compound; system; method; remark; harmonic wavenumber of the lowest mode in the band [cm-1]; maximum harmonic wavenumber among the band's modes [cm-1]; harmonic vibrational frequency for an electric field normal to the surface [cm-1]; harmonic frequency for in-plane polarization [cm-1]
(101) surface of α-cristobalite SiO2 with 4.9 Q³ silanols/nm²; "band of the Si-O stretch of OH bonded to Si (mixed with the motion of the slab's own bonds; 5 modes per cell) at the reacting site after the step O-HfCl3* + Me2NNH2 → O-HfCl2(NHNMe2)* + HCl (earlier: HfCl4 binds at O-H and loses Cl as HCl), cell area 1.6 nm²"; r2SCAN+rVV10; "such values missed their lab check in r2SCAN+rVV10; the product may have lower forms"; 929; 979; 957; 965